Within DFT (PBE), orthorhombic TiSnPb2O6 in Amm2, #38 (remark: without LO-TO splitting) is found to have an ω_max(Γ) of 674 1/cm.